First-principles data

crystal	case	method	remark	effective correlation energy U_eff at charge state 0 [eV]	effective correlation energy U_eff at charge state -1 [eV]
missing Si atom near the interface of SiO2 with Si(001) (model 3)	depth 2.0 Å in Si (interface 2), site coordinated by 4 Si	TASK	one site in one model; the defect moves or rebonds away from this site; includes a wider rearrangement of the stack; not converged with the cell's size; the same calculation in HSE06 missed its lab check	2.68	0.22